Relaxed structures from a DFT study of a Ge dangling bond (backed by two Si and one Ge) near the interface of SiO2 on relaxed Si0.75Ge0.25(001)

They can include metastable forms and reference structures, such as a clean host or a free molecule. Learned potentials proposed many of the starting structures, and made any amorphous part.

A reaction's end (Ge24H5O72Si112, charge +1), relaxed in r2SCAN:
213
Lattice="10.9898 0 0 0 10.9898 0 0.0872 0.6446 30.3031" pbc="T T T"
H 2.729 8.346 0.037
O 10.64 5.239 0.133
O 10.91 0.369 0.302
O 5.281 9.128 0.431
O 3.504 10.96 0.38
Ge 6.606 1.214 0.547
Ge 1.725 7.321 0.548
Si 4.686 4.704 0.706
Si 6.561 6.267 0.718
Si 0.947 1.537 0.828
Si 9.86 10.194 0.79
Si 9.5 4.365 0.891
Si 5.765 8.233 1.724
Si 2.732 0.408 1.797
Si 5.591 2.91 1.942
Si 2.871 5.699 1.888
Si 0.108 8.499 1.926
Si 8.201 0.211 2.053
Si 10.818 2.968 2.189
Si 8.201 5.667 2.254
Si 4.207 7.103 3.234
Si 1.537 9.83 3.234
Si 4.143 1.612 3.267
Si 1.441 4.336 3.265
Si 9.684 7.15 3.319
Si 6.936 9.669 3.272
Si 9.524 1.552 3.485
Si 6.927 4.161 3.467
Ge 5.499 0.117 4.602
Si 2.857 8.459 4.638
Ge 0.064 0.141 4.666
Si 2.796 2.97 4.658
Ge 5.501 5.65 4.68
Ge 0.05 5.698 4.667
Si 8.334 8.455 4.72
Si 8.272 2.91 4.884
Ge 6.866 1.489 6.132
Ge 1.436 1.584 6.067
Si 4.127 4.298 6.097
Si 9.681 4.32 6.122
Ge 6.944 7.046 6.074
Ge 1.458 7.098 6.061
Si 4.158 9.787 6.075
Si 9.679 9.789 6.112
Si 2.809 0.173 7.445
Si 5.538 8.438 7.436
Si 0.051 2.946 7.464
Si 5.496 2.925 7.465
Si 2.791 5.679 7.457
Si 8.307 5.67 7.477
Si 0.05 8.434 7.473
Si 8.31 11.142 7.48
Si 4.139 1.563 8.821
Si 9.663 1.569 8.808
Si 1.433 4.294 8.809
Si 6.928 4.271 8.801
Si 4.161 7.07 8.79
Si 9.65 7.065 8.82
Si 1.446 9.791 8.816
Si 6.927 9.775 8.805
Si 8.315 2.933 10.174
Si 2.805 2.95 10.178
Ge 11.007 5.641 10.181
Ge 5.52 5.658 10.161
Si 2.821 8.43 10.181
Si 8.283 8.437 10.172
Ge 0.049 11.166 10.196
Ge 5.539 11.162 10.183
Ge 1.454 1.601 11.613
Ge 6.951 1.582 11.601
Si 4.149 4.29 11.572
Si 9.644 4.267 11.594
Ge 1.441 7.027 11.571
Ge 6.912 7.063 11.577
Si 4.172 9.782 11.576
Si 9.632 9.778 11.552
Si 5.552 2.999 12.948
Si 8.282 5.651 12.928
Si 10.979 8.391 12.881
Si 2.859 11.175 12.945
Si 0.045 2.967 13.001
Si 2.785 5.608 12.974
Si 5.504 8.419 12.97
Si 8.329 11.153 12.961
Si 1.381 9.777 14.139
Si 4.252 1.597 14.296
Si 9.656 1.592 14.319
Si 6.881 4.394 14.342
Si 4.086 7.04 14.301
Si 9.663 6.977 14.269
Si 6.97 9.735 14.281
Si 1.441 4.274 14.422
Si 8.293 3.02 15.621
Si 2.634 8.389 15.566
Si 8.351 8.371 15.629
Ge 0.064 11.134 15.624
Si 2.826 2.838 15.742
Ge 5.703 11.183 15.659
Ge 0.065 5.724 15.803
Ge 5.466 5.789 15.771
Ge 3.716 10.181 16.633
Si 1.975 0.852 16.834
Si 10.116 9.339 16.848
Si 7.113 1.601 17.008
Si 0.867 7.696 16.975
Si 4.197 4.242 17.085
Si 6.905 7.217 17.088
Ge 9.748 4.142 17.169
H 10.747 3.078 17.641
O 8.334 0.975 17.945
O 7.525 6.142 18.134
O 6.314 8.393 18.138
O 3.271 5.092 18.196
H 3.789 9.767 18.155
Si 5.459 2.627 18.272
O 9.718 9.767 18.406
O 1.834 0.679 18.504
O 1.104 7.6 18.628
O 4.34 1.474 18.671
Si 8.73 5.41 18.926
Si 8.85 10.95 19.079
H 4.399 9.73 19.221
O 0.853 5.113 19.317
Si 2.893 1.52 19.4
O 2.239 2.97 19.379
Si 2.35 4.547 19.413
O 9.741 6.581 19.46
Si 6.56 8.997 19.597
O 6.064 3.106 19.701
Si 0.355 6.612 19.672
O 7.489 10.286 19.707
O 4.972 9.542 20.072
O 9.711 0.722 20.227
O 8.064 4.714 20.24
Si 6.622 4.183 20.749
O 6.942 7.95 20.749
O 5.534 5.381 20.845
O 3.164 1.054 20.915
O 2.951 4.92 20.859
O 3.814 7.367 20.883
O 0.766 6.934 21.195
Si 4.114 5.856 21.422
Si 4.139 8.829 21.426
Si 10.271 11.329 21.705
O 2.842 9.67 21.789
O 0.869 0.547 21.947
O 10.011 9.744 21.861
Si 2.442 11.235 22.107
O 6.784 3.446 22.163
Si 6.744 8.048 22.37
O 5.293 8.796 22.549
O 9.449 1.14 22.831
Si 0.444 6.652 22.753
O 4.045 5.856 23.023
O 6.804 6.572 22.968
O 10.938 5.159 23.128
O 10.124 7.503 23.124
O 7.854 8.953 23.069
Si 9.466 8.95 23.149
O 3.022 0.583 23.564
O 1.765 7.008 23.629
O 5.008 2.23 23.745
Si 6.361 3.094 23.681
Si 9.074 1.846 24.242
O 7.506 2.167 24.307
Si 3.101 6.33 24.262
O 9.921 3.19 24.365
Si 10.042 4.78 24.433
Si 7.037 5.881 24.426
O 6.2 4.496 24.484
O 8.597 5.506 24.509
O 9.873 9.586 24.533
Si 3.948 1.392 24.632
O 2.775 5.04 25.149
O 3.915 7.415 25.138
O 3.014 2.449 25.406
O 9.392 0.93 25.52
O 6.504 6.951 25.525
O 4.659 11.426 25.736
O 10.826 5.198 25.772
Si 10.07 10.497 25.817
O 0.675 10.647 26.014
Si 3.148 3.858 26.177
Si 5.129 7.522 26.221
O 5.227 9.062 26.702
O 4.601 4.044 26.852
O 9.403 9.806 27.117
Si 4.496 10.472 27.057
O 2.913 10.257 27.304
O 2.149 3.88 27.414
Si 10.568 5.134 27.361
Si 1.432 10.851 27.431
O 4.843 6.583 27.503
O 9.071 5.658 27.699
O 1.349 1.421 27.78
O 10.702 3.609 27.938
Si 5.134 5.059 27.995
O 0.666 6.145 28.027
O 6.706 4.71 28.104
Si 1.163 2.94 28.256
O 5.072 11.104 28.446
O 0.618 10.001 28.539
Si 10.049 9.518 28.572
Si 7.944 5.437 28.835
O 10.082 7.971 28.984
O 4.434 4.896 29.444
Si 0.315 6.966 29.387
O 7.365 6.815 29.504
H 7.404 2.391 29.618
O 9.23 10.323 29.703
O 1.537 3.022 29.817
O 8.561 4.486 30.009
Si 5.069 11.232 30.09

A reaction's end (Ge24H5O72Si112, charge +1), relaxed in r2SCAN:
213
Lattice="10.9898 0 0 0 10.9898 0 0.0872 0.6446 30.3031" pbc="T T T"
H 2.735 8.354 0.042
O 10.654 5.238 0.142
O 10.912 0.373 0.305
O 5.281 9.133 0.442
O 3.506 10.964 0.382
Ge 6.606 1.214 0.542
Ge 1.732 7.328 0.551
Si 4.69 4.71 0.705
Si 6.565 6.273 0.72
Si 0.95 1.541 0.828
Si 9.861 10.198 0.787
Si 9.505 4.369 0.891
Si 5.769 8.236 1.73
Si 2.734 0.412 1.797
Si 5.595 2.914 1.937
Si 2.876 5.704 1.89
Si 0.111 8.505 1.925
Si 8.201 0.214 2.051
Si 10.82 2.97 2.191
Si 8.206 5.672 2.254
Si 4.21 7.106 3.237
Si 1.539 9.835 3.234
Si 4.147 1.618 3.264
Si 1.444 4.34 3.263
Si 9.688 7.156 3.318
Si 6.941 9.674 3.275
Si 9.525 1.555 3.484
Si 6.93 4.165 3.465
Ge 5.502 0.123 4.601
Si 2.859 8.465 4.638
Ge 0.067 0.146 4.665
Si 2.8 2.976 4.655
Ge 0.053 5.703 4.665
Ge 5.506 5.654 4.68
Si 8.338 8.46 4.721
Si 8.275 2.915 4.882
Ge 6.869 1.495 6.13
Ge 1.439 1.59 6.064
Si 4.13 4.303 6.095
Si 9.683 4.326 6.119
Ge 1.46 7.104 6.059
Ge 6.947 7.051 6.074
Si 4.16 9.794 6.074
Si 9.683 9.795 6.111
Si 2.811 0.18 7.444
Si 5.54 8.445 7.433
Si 8.314 0.159 7.478
Si 5.5 2.931 7.463
Si 0.055 2.953 7.461
Si 2.794 5.685 7.454
Si 8.31 5.676 7.475
Si 0.053 8.44 7.471
Si 4.142 1.571 8.818
Si 9.665 1.577 8.805
Si 1.436 4.302 8.806
Si 6.931 4.278 8.798
Si 4.163 7.076 8.786
Si 9.652 7.073 8.818
Si 1.449 9.797 8.813
Si 6.93 9.782 8.801
Si 8.319 2.942 10.171
Si 2.808 2.959 10.173
Ge 11.01 5.65 10.178
Ge 5.524 5.667 10.157
Si 2.823 8.436 10.176
Si 8.283 8.444 10.169
Ge 0.05 11.171 10.192
Ge 5.544 11.171 10.178
Si 9.629 9.787 11.548
Ge 1.456 1.608 11.604
Ge 6.955 1.592 11.597
Si 4.149 4.303 11.566
Si 9.646 4.277 11.59
Ge 1.439 7.04 11.569
Ge 6.915 7.069 11.576
Si 4.18 9.785 11.567
Si 5.559 3.018 12.939
Si 8.286 5.659 12.929
Si 10.97 8.399 12.88
Si 2.862 11.176 12.928
Si 0.048 2.974 12.993
Si 2.79 5.624 12.97
Si 5.509 8.427 12.969
Si 8.328 11.159 12.96
Si 1.386 9.78 14.125
Si 4.269 1.589 14.268
Si 9.651 1.61 14.311
Si 6.884 4.408 14.344
Si 9.657 6.99 14.279
Si 4.088 7.054 14.301
Si 6.972 9.744 14.284
Si 1.431 4.295 14.409
Si 8.29 3.027 15.624
Si 2.638 8.413 15.562
Si 8.341 8.381 15.646
Ge 0.051 11.136 15.611
Si 2.866 2.88 15.692
Ge 5.694 11.189 15.656
Ge 0.054 5.725 15.809
Ge 5.485 5.822 15.77
Si 2.045 0.859 16.664
Ge 3.762 10.14 16.691
Si 10.123 9.335 16.853
Si 7.133 1.583 17.007
Si 0.877 7.69 16.971
Si 4.233 4.247 17.061
Si 6.894 7.251 17.135
Ge 9.742 4.141 17.179
H 10.749 3.075 17.628
O 8.367 0.959 17.921
O 7.526 6.128 18.121
O 3.268 5.057 18.159
O 6.298 8.398 18.164
H 3.872 9.792 18.174
Si 5.492 2.636 18.26
O 9.779 9.787 18.412
O 1.85 0.618 18.62
O 1.109 7.612 18.632
O 4.348 1.501 18.678
H 1.82 10.653 18.786
Si 8.725 5.417 18.935
Si 8.845 10.933 19.082
O 2.196 2.929 19.304
O 0.863 5.109 19.285
Si 2.349 4.523 19.38
O 9.754 6.581 19.442
Si 2.977 1.561 19.497
Si 6.454 9.046 19.644
O 6.059 3.148 19.684
Si 0.364 6.604 19.668
O 7.487 10.284 19.673
O 9.72 0.71 20.224
O 4.996 9.574 20.157
O 8.064 4.728 20.251
O 6.973 7.967 20.747
Si 6.608 4.22 20.75
O 2.982 4.863 20.814
O 5.526 5.418 20.829
O 3.754 7.369 20.862
O 3.191 1.123 21.005
O 0.766 6.891 21.196
Si 4.09 5.876 21.394
Si 4.184 8.843 21.369
Si 10.273 11.316 21.707
O 2.867 9.678 21.785
O 0.884 0.508 21.909
O 9.982 9.74 21.871
O 6.746 3.453 22.149
Si 2.455 11.209 22.146
Si 6.73 8.015 22.359
O 5.25 8.666 22.593
O 9.485 1.157 22.831
Si 0.423 6.628 22.756
O 6.854 6.527 22.944
O 4.009 5.832 22.996
O 10.917 5.135 23.135
O 10.097 7.48 23.094
O 7.825 8.929 23.096
Si 9.434 8.927 23.15
O 2.995 0.569 23.613
O 1.736 6.988 23.639
O 4.997 2.218 23.745
Si 6.344 3.091 23.67
Si 9.071 1.837 24.244
Si 3.089 6.318 24.246
O 7.507 2.17 24.271
O 9.932 3.168 24.423
Si 7.037 5.866 24.416
O 6.186 4.486 24.483
Si 10.039 4.761 24.456
O 8.591 5.473 24.547
O 9.883 9.545 24.534
Si 3.947 1.387 24.65
O 2.778 5.026 25.141
O 3.899 7.398 25.131
O 3.016 2.441 25.43
O 9.344 0.888 25.509
O 6.492 6.946 25.501
O 4.675 11.429 25.747
O 10.837 5.206 25.779
Si 10.053 10.471 25.81
O 0.654 10.659 26.013
Si 3.15 3.859 26.181
Si 5.121 7.515 26.201
O 5.212 9.053 26.693
O 4.604 4.041 26.86
O 9.398 9.78 27.117
Si 4.491 10.464 27.055
O 2.904 10.269 27.292
O 2.15 3.888 27.42
Si 10.574 5.146 27.367
Si 1.421 10.859 27.423
O 4.848 6.584 27.493
O 9.078 5.672 27.705
O 1.337 1.427 27.784
O 10.704 3.622 27.95
Si 5.138 5.065 27.991
O 0.672 6.157 28.033
O 6.711 4.716 28.107
Si 1.164 2.947 28.259
O 5.067 11.087 28.45
O 0.615 10.002 28.534
Si 10.047 9.515 28.574
Si 7.948 5.446 28.835
O 10.083 7.974 29.009
O 4.439 4.907 29.444
Si 0.321 6.971 29.396
O 7.367 6.824 29.507
H 7.411 2.394 29.617
O 9.23 10.329 29.701
O 1.542 3.025 29.82
O 8.564 4.496 30.012
Si 5.068 11.23 30.089

A reaction's end (Ge24H5O72Si112, charge +1), relaxed in r2SCAN:
213
Lattice="10.9898 0 0 0 10.9898 0 0.0872 0.6446 30.3031" pbc="T T T"
H 2.736 8.355 0.043
O 10.649 5.248 0.148
O 10.913 0.379 0.302
O 5.285 9.134 0.43
O 3.508 10.962 0.381
Ge 6.604 1.216 0.538
Ge 1.73 7.328 0.545
Si 4.689 4.71 0.699
Si 6.566 6.27 0.714
Si 0.952 1.544 0.828
Si 9.861 10.2 0.775
Si 9.506 4.37 0.894
Si 5.769 8.237 1.719
Si 2.734 0.41 1.794
Si 5.592 2.914 1.934
Si 2.874 5.704 1.884
Si 0.108 8.505 1.918
Si 8.201 0.214 2.043
Si 10.82 2.971 2.192
Si 8.203 5.672 2.255
Si 4.209 7.106 3.23
Si 1.536 9.834 3.23
Si 4.145 1.618 3.263
Si 1.443 4.342 3.261
Si 9.685 7.157 3.314
Si 6.94 9.674 3.267
Si 9.521 1.554 3.48
Si 6.926 4.165 3.464
Ge 5.5 0.12 4.597
Si 2.857 8.463 4.633
Ge 0.063 0.145 4.662
Si 2.797 2.976 4.654
Ge 0.05 5.704 4.662
Ge 5.501 5.654 4.676
Si 8.334 8.46 4.718
Si 8.271 2.913 4.88
Ge 6.864 1.494 6.127
Ge 1.434 1.589 6.061
Si 4.126 4.304 6.093
Si 9.68 4.325 6.116
Ge 1.456 7.104 6.056
Ge 6.942 7.051 6.071
Si 4.159 9.79 6.07
Si 9.677 9.795 6.109
Si 2.808 0.177 7.437
Si 5.537 8.441 7.435
Si 5.494 2.93 7.461
Si 0.05 2.951 7.459
Si 2.789 5.685 7.454
Si 8.306 5.674 7.471
Si 0.048 8.439 7.468
Si 8.307 11.148 7.477
Si 4.135 1.568 8.814
Si 9.658 1.576 8.803
Si 1.431 4.301 8.805
Si 6.926 4.277 8.795
Si 4.157 7.073 8.79
Si 9.648 7.07 8.815
Si 1.445 9.797 8.808
Si 6.926 9.78 8.803
Si 8.311 2.942 10.169
Si 2.802 2.954 10.171
Ge 11.003 5.647 10.177
Ge 5.519 5.66 10.161
Si 2.815 8.438 10.178
Si 8.282 8.441 10.17
Ge 0.046 11.171 10.186
Ge 5.534 11.168 10.178
Si 9.636 9.783 11.547
Ge 1.442 1.613 11.602
Ge 6.947 1.586 11.594
Si 4.146 4.287 11.571
Si 9.636 4.278 11.589
Ge 1.436 7.033 11.568
Ge 6.906 7.072 11.574
Si 4.169 9.788 11.573
Si 8.271 5.66 12.924
Si 10.969 8.385 12.886
Si 2.846 11.183 12.93
Si 8.328 11.16 12.948
Si 5.561 3.005 12.952
Si 11.025 2.977 12.993
Si 2.783 5.613 12.965
Si 5.497 8.427 12.971
Si 1.371 9.797 14.141
Si 4.219 1.608 14.299
Si 9.64 1.604 14.306
Si 4.094 7.031 14.299
Si 9.635 6.989 14.28
Si 6.98 9.734 14.271
Si 1.427 4.294 14.406
Si 6.873 4.414 14.352
Si 8.297 3.041 15.614
Si 2.613 8.352 15.558
Ge 11.024 11.145 15.616
Ge 5.766 11.227 15.649
Si 2.811 2.88 15.734
Si 8.325 8.379 15.654
Ge 0.045 5.727 15.79
Ge 5.474 5.811 15.797
Ge 3.657 10.294 16.343
Si 1.917 0.926 16.815
Si 10.098 9.353 16.852
Si 7.151 1.641 17.043
Si 0.827 7.69 16.976
Si 4.203 4.245 17.088
Ge 9.747 4.149 17.174
Si 6.872 7.267 17.154
H 10.755 3.08 17.616
O 8.387 0.987 17.919
O 7.526 6.148 18.127
O 3.284 5.101 18.188
O 6.271 8.415 18.183
Si 5.441 2.602 18.287
O 9.736 9.778 18.406
O 1.839 0.675 18.464
O 4.34 1.417 18.612
O 1.06 7.572 18.617
H 2.739 9.246 18.633
H 3.479 9.314 18.695
Si 8.708 5.399 18.932
Si 8.848 10.95 19.086
O 2.303 2.956 19.338
O 0.871 5.082 19.303
Si 2.914 1.483 19.388
Si 2.377 4.536 19.415
O 9.739 6.534 19.483
O 5.971 3.1 19.731
Si 0.352 6.569 19.683
Si 6.46 9.073 19.663
O 7.475 10.322 19.663
O 9.722 0.725 20.221
O 8.031 4.654 20.202
O 5.015 9.609 20.192
Si 6.581 4.183 20.754
O 5.535 5.409 20.838
O 7.001 7.999 20.76
O 3.144 1.039 20.904
O 2.97 4.92 20.853
O 3.803 7.39 20.869
O 0.772 6.895 21.196
Si 4.112 5.899 21.413
Si 4.2 8.865 21.399
Si 10.27 11.314 21.703
O 2.872 9.653 21.844
O 9.961 9.737 21.846
O 0.868 0.5 21.943
Si 2.448 11.202 22.109
O 6.764 3.447 22.163
Si 6.752 8.031 22.374
O 5.276 8.683 22.616
O 9.459 1.146 22.824
Si 0.44 6.636 22.759
O 6.876 6.534 22.939
O 4.046 5.862 23.017
O 10.933 5.142 23.136
O 10.115 7.488 23.101
O 7.844 8.931 23.132
Si 9.454 8.935 23.148
O 3.003 0.613 23.563
O 1.753 6.994 23.64
Si 6.355 3.097 23.685
O 5.002 2.24 23.759
Si 9.073 1.837 24.237
O 7.509 2.171 24.294
Si 3.104 6.332 24.255
O 9.934 3.171 24.395
Si 10.05 4.761 24.45
Si 7.054 5.877 24.413
O 6.205 4.498 24.489
O 9.938 9.571 24.513
Si 3.937 1.396 24.632
O 8.608 5.485 24.552
O 2.787 5.034 25.142
O 3.901 7.411 25.153
O 3.01 2.444 25.43
O 9.364 0.898 25.507
O 6.504 6.958 25.496
O 4.652 11.424 25.731
O 10.848 5.186 25.781
Si 10.081 10.486 25.8
O 0.678 10.681 26.022
Si 3.154 3.862 26.177
Si 5.136 7.523 26.205
O 5.232 9.062 26.698
O 4.61 4.045 26.855
Si 4.496 10.468 27.046
O 9.418 9.782 27.1
O 2.915 10.252 27.31
O 2.16 3.893 27.423
Si 10.582 5.131 27.366
Si 1.44 10.86 27.436
O 4.872 6.589 27.498
O 9.085 5.657 27.707
O 1.375 1.425 27.812
O 10.715 3.609 27.955
Si 5.146 5.065 27.987
O 0.673 6.147 28.037
O 6.715 4.705 28.113
Si 1.182 2.949 28.266
O 5.073 11.103 28.441
O 0.622 10.003 28.539
Si 10.055 9.517 28.561
Si 7.953 5.436 28.834
O 10.085 7.975 28.997
O 4.44 4.907 29.439
Si 0.318 6.97 29.391
O 7.375 6.816 29.506
H 7.41 2.399 29.616
O 9.234 10.331 29.688
O 1.55 3.038 29.83
O 8.569 4.489 30.016
Si 5.069 11.233 30.079

A reaction's end (Ge24H5O72Si112, charge +1), relaxed in r2SCAN:
213
Lattice="10.9898 0 0 0 10.9898 0 0.0872 0.6446 30.3031" pbc="T T T"
H 2.734 8.345 0.034
O 10.64 5.241 0.13
O 10.916 0.386 0.292
O 5.279 9.133 0.436
O 3.502 10.963 0.38
Ge 6.602 1.216 0.543
Ge 1.728 7.322 0.545
Si 4.686 4.706 0.706
Si 6.561 6.27 0.719
Si 0.951 1.551 0.832
Si 9.863 10.206 0.763
Si 9.501 4.368 0.891
Si 5.764 8.235 1.725
Si 2.731 0.411 1.797
Si 5.591 2.912 1.939
Si 2.871 5.7 1.888
Si 0.105 8.507 1.911
Si 8.203 0.21 2.04
Si 10.814 2.972 2.195
Si 8.201 5.67 2.254
Si 4.207 7.102 3.234
Si 1.534 9.83 3.228
Si 4.145 1.613 3.265
Si 1.441 4.338 3.265
Si 9.686 7.155 3.312
Si 6.941 9.67 3.268
Si 9.521 1.548 3.482
Si 6.928 4.161 3.465
Ge 5.501 0.117 4.598
Si 2.854 8.46 4.634
Ge 0.064 0.14 4.663
Si 2.797 2.97 4.656
Ge 5.502 5.649 4.679
Ge 0.049 5.702 4.663
Si 8.336 8.454 4.718
Si 8.271 2.908 4.881
Ge 6.866 1.488 6.13
Ge 1.437 1.581 6.064
Si 4.129 4.296 6.095
Si 9.681 4.319 6.117
Ge 6.945 7.044 6.072
Ge 1.458 7.098 6.058
Si 4.158 9.786 6.07
Si 9.68 9.788 6.11
Si 2.809 0.169 7.443
Si 5.537 8.436 7.432
Si 0.052 2.944 7.459
Si 5.497 2.922 7.465
Si 2.792 5.677 7.453
Si 8.308 5.666 7.474
Si 0.051 8.432 7.471
Si 8.311 11.14 7.477
Si 4.14 1.558 8.82
Si 9.664 1.566 8.804
Si 1.436 4.291 8.804
Si 6.929 4.268 8.799
Si 4.16 7.068 8.787
Si 9.652 7.061 8.818
Si 1.447 9.786 8.815
Si 6.927 9.772 8.8
Si 2.805 2.946 10.173
Si 8.316 2.929 10.172
Ge 11.012 5.637 10.177
Ge 5.521 5.657 10.158
Si 2.82 8.424 10.182
Si 8.282 8.434 10.166
Ge 0.048 11.161 10.193
Ge 5.541 11.156 10.182
Si 9.628 9.773 11.547
Ge 1.456 1.595 11.606
Ge 6.953 1.577 11.6
Si 4.149 4.288 11.565
Si 9.649 4.263 11.587
Ge 1.438 7.023 11.575
Ge 6.914 7.061 11.574
Si 4.176 9.772 11.576
Si 5.553 3 12.94
Si 8.292 5.652 12.918
Si 10.97 8.387 12.881
Si 2.859 11.165 12.937
Si 0.045 2.958 12.994
Si 2.789 5.602 12.974
Si 5.507 8.41 12.977
Si 8.327 11.143 12.961
Si 1.381 9.767 14.129
Si 4.256 1.591 14.28
Si 9.661 1.579 14.313
Si 6.891 4.398 14.325
Si 4.09 7.027 14.31
Si 9.652 6.978 14.279
Si 6.972 9.73 14.291
Si 1.433 4.27 14.414
Si 8.298 3.021 15.601
Si 2.636 8.391 15.557
Ge 0.067 11.118 15.621
Si 2.812 2.81 15.72
Si 8.336 8.364 15.657
Ge 5.668 11.163 15.655
Ge 0.061 5.719 15.8
Ge 5.506 5.792 15.774
Ge 3.723 10.131 16.687
Si 1.99 0.82 16.823
Si 10.122 9.323 16.852
Si 7.142 1.566 16.972
Si 4.185 4.228 17.026
Si 0.878 7.682 16.974
Ge 9.75 4.127 17.161
Si 6.895 7.237 17.161
H 10.753 3.058 17.617
O 8.387 0.985 17.898
O 3.323 5.163 18.115
O 7.529 6.113 18.149
H 3.905 9.737 18.149
Si 5.537 2.678 18.234
O 6.309 8.381 18.213
O 9.738 9.764 18.406
O 1.828 0.712 18.519
O 1.116 7.569 18.626
O 4.435 1.35 18.842
Si 8.739 5.383 18.928
Si 8.859 10.953 19.057
H 4.872 0.546 19.201
O 2.487 3.027 19.251
O 0.907 5.075 19.284
Si 2.439 4.615 19.355
Si 2.831 1.514 19.469
O 9.77 6.532 19.456
O 7.468 10.355 19.643
O 6.03 3.166 19.686
Si 0.38 6.568 19.666
Si 6.483 9.08 19.662
O 9.726 0.728 20.204
O 8.083 4.679 20.244
O 5.036 9.696 20.177
Si 6.62 4.223 20.758
O 3.016 4.988 20.798
O 5.574 5.447 20.843
O 3.869 7.449 20.845
O 7 8.051 20.804
O 3.066 1.125 20.988
O 0.781 6.869 21.193
Si 4.148 5.952 21.398
Si 4.216 8.927 21.386
Si 10.224 11.309 21.7
O 2.87 9.694 21.81
O 9.908 9.734 21.83
O 0.82 0.481 21.993
O 6.735 3.438 22.147
Si 2.397 11.207 22.167
Si 6.741 8.084 22.416
O 5.273 8.773 22.621
O 9.399 1.152 22.8
Si 0.424 6.623 22.752
O 4.031 5.906 22.996
O 6.832 6.58 22.964
O 10.913 5.133 23.136
O 10.093 7.479 23.071
Si 9.455 8.934 23.154
O 7.843 8.951 23.198
O 2.974 0.591 23.613
O 1.728 6.994 23.645
O 4.97 2.236 23.743
Si 6.321 3.103 23.674
Si 9.033 1.833 24.226
Si 3.091 6.342 24.249
O 7.473 2.184 24.295
O 9.907 3.158 24.39
Si 10.024 4.751 24.446
Si 7.026 5.884 24.419
O 6.165 4.51 24.463
O 8.578 5.474 24.532
O 10.014 9.568 24.492
Si 3.929 1.397 24.654
O 2.789 5.029 25.119
O 3.89 7.414 25.154
O 3.005 2.448 25.445
O 9.318 0.869 25.476
O 6.487 6.947 25.522
O 4.668 11.436 25.741
O 10.821 5.178 25.776
Si 10.089 10.489 25.787
O 0.673 10.744 26.022
Si 3.148 3.874 26.18
Si 5.117 7.524 26.22
O 5.223 9.064 26.699
O 4.604 4.057 26.851
O 9.431 9.768 27.078
Si 4.496 10.474 27.055
O 2.911 10.265 27.292
O 2.153 3.917 27.422
Si 10.569 5.133 27.366
Si 1.442 10.885 27.438
O 4.841 6.595 27.512
O 9.072 5.657 27.704
O 1.399 1.444 27.833
O 10.713 3.612 27.956
Si 5.133 5.07 27.997
O 0.662 6.155 28.022
O 6.704 4.716 28.109
Si 1.185 2.968 28.278
O 5.07 11.102 28.448
Si 10.058 9.52 28.55
O 0.624 10.01 28.524
Si 7.944 5.44 28.838
O 10.086 7.981 28.992
O 4.432 4.9 29.445
Si 0.316 6.97 29.386
O 7.369 6.82 29.508
H 7.4 2.394 29.613
O 9.239 10.345 29.668
O 1.548 3.062 29.841
O 8.559 4.488 30.014
Si 5.066 11.233 30.089
